We ran PBEsol on HSE06 geometries on Sb on La's site in hexagonal La2O3 (space group P-3m1) (charge -1, spin 1/2, about Cs symmetry, nucleus: La with 7 O at 2.36 to 2.79 Å, 3.48 Å from the atom with the most spin, mean of 2 alike) (remark: this charge is never the stable one; the isotropic part lacks core polarization) and found that its isotropic ¹³⁹La hyperfine coupling a is 10.4 MHz and its axial ¹³⁹La hyperfine coupling b (A∥ = a + 2b) is 4.56 MHz.